First-principles data

At the DFT (r2SCAN) level, amorphous SiOCN with 11% H and one added Mg atom (charge state 0, averaged over the lowest-energy site in each cell) (remark: this method missed its lab check; the glass is a bond-switching model) shows a distance from Mg to its nearest atom of 1.83 Å.